Co2Ag3Cu [P3m1], (11-20) surface, 5.4 Å film / HSE12s / electron work function 4.04 eV
CsCuBr₃ [I4/mmm], (100) face, 11.0 Å film / DFT (LDA) (remark: doubtful) / electron work function 6.08 eV
Sr₃Rh₄Zn₂ [C2/m], (001) face, 8.3 Å film / rev-vdW-DF2 / electron work function 3.14 eV
MgHf₂Ni₂, slab cut parallel to the (100) plane, about 7 Å thick (on the ordered crystal's own axes) / HISS / electron work function 4.07 eV
Ba2MgAu [R3m], (11-20) surface, 4.7 Å film / vdW-DF-C09 / electron work function 1.45 eV
Y₂Cu₂O₅ [C2/m], (100) face, 22.9 Å film / OFR2 / electron work function 4.74 eV
Y6GaAs2, (10-10) film, about 14 Å thick (on the ordered crystal's own axes), with Sc for the outermost Y / DFT-r2SCAN / electron work function 2.96 eV
SrPd₂Au₄ [I4/mmm], (100) face, 10.4 Å film / DFT-HSE06 / electron work function 4.53 eV